Simulation summary

Compound & Symmetry & Method & Computed band gap [eV] \\
\hline
Hf3ZrO8 & P1 & HSE & 5.50 \\
As₂MgZn₂ & Ibca & HSE & 0.59 \\